Simulation summary

- tetragonal Zr2Ni2Cu2GaAl (P-4m2, no. 115): DFT (r2SCAN) reflectance at 450 nm 46 %, reflectance at 550 nm 40 %, reflectance at 633 nm 46 %, reflectance at 650 nm 47 %
- tetragonal TiWCr (I4mm, no. 107): DFT (r2SCAN) reflectance at 450 nm 58 %, reflectance at 550 nm 58 %, reflectance at 633 nm 60 %, reflectance at 650 nm 60 %